Simulation summary

Formula & Symmetry & System & Theory & Remark & Energy of substitution [eV] \\
\hline
hexagonal In$_3$Mg$_3$PdRh$_2$ & P$\bar{6}$2m & Ag substitutional on Rh (Ag$_{\mathrm{Rh}}$), 1/6 substitution & AM05 & doubtful: it includes the strain energy of another functional's geometry & 0.66 \\
triclinic P$_2$SbSe$_3$Y$_6$ & P$\bar{1}$ & Br substitutional on P (Br$_{\mathrm{P}}$), 1/6 substitution & GGA-PBEsol & - & 1.16 \\
Ac2FeN3 & Immm & P substituting for N (next to 2 Fe), 1 in 18 & MS-B86bl & doubtful: it includes the strain energy of another functional's geometry & 1.10 \\
tetragonal Fe$_2$MnNZn & P4/mmm & Ni substitutional on Fe (Ni$_{\mathrm{Fe}}$), 1/12 substitution & GGA-PBEsol & - & 0.03 \\